Q: What does PET-OMat-S (machine-learned potential) give for C_B in Pt2Rh4Sc2B [I4/mmm, #139] (on 1 of 4 sublattice sites)?
A: The substitution energy is 1.24 eV.

Task: estimate the HISS result for the (11-20) facet of Hg3CdS2Te2 [R3m, #160] (10.9 Å thick film).
Answer: calculated band gap 1.51 eV